Calculated properties

When zinc-blende beryllium polonide is calculated with HSE06, the formation energy is -0.18 eV per atom.